Crystal, Symmetry, Theory, Average formation energy E_f for a vacancy set [eV]
Fe3Ni5, I4/mmm, r2SCAN meta-GGA, 1.68
Ca3Ga2Si2, Immm, r2SCAN meta-GGA, 1.67
MnFeCo2, P4/mmm, r2SCAN meta-GGA, 2.30
LaAlGe, I41md, r2SCAN meta-GGA, 1.23
SmCo2Si2, I4/mmm, r2SCAN meta-GGA, 2.36
Sc2RuSi2, C2/m, r2SCAN meta-GGA, 2.37
ZrAl3-type MnPd3, -, r2SCAN meta-GGA, 1.40
CeGa4, Imma, r2SCAN meta-GGA, 0.96